Simulation summary

When Ti2NbVSe8 (Pmmm) is calculated with DFT-PBEsol, the net moment is 0.08 μB/atom.

We ran HSE06@PBE on GeSi<sub>3</sub> (P2/m, monoclinic) (+2.4% biaxial strain parallel to (001), zero out-of-plane strain) (remark: doubtful: a single step from semilocal orbitals may not be sound here) and found that its computed band gap is 0.69 eV.

We ran DFT-PBE on MoO<sub>12</sub>W<sub>3</sub> (Pmm2, orthorhombic) (+2.25% biaxial strain parallel to (001), zero out-of-plane strain) and found that its energy relative to the unstrained cell is 20.68 meV/atom and its mean in-plane stress, positive in tension is 10.27 GPa.

We ran PET-OMAD-S (machine-learned potential) on F<sub>6</sub>MgRb<sub>2</sub>Zn (P4/mmm, tetragonal) (ε<sub>biax</sub> = +1.5% in the (001) plane) and found that its volume is 13.9 Å³/atom.

We ran WC on AlRu<sub>2</sub>W (Fm-3m, cubic) (at the lattice parameters of WFe<sub>2</sub>Al) and found that its computed band gap is 0.00 eV.

We ran rSCAN on Ge<sub>4</sub>Si<sub>3</sub>Sn (P3m1, trigonal) (remark: doubtful: it includes the strain energy of another functional's geometry) and found that its energy of formation is 0.08 eV/atom.

When BaO<sub>6</sub>Sc<sub>2</sub>Sn (P4/mmm, tetragonal) is calculated with rigid-ion Morse (force field), the volume is 13.4 Å³/atom.

We ran rev-vdW-DF2 on MoSeTe (P-6m2, hexagonal) and found that its volume is 22.8 Å³/atom.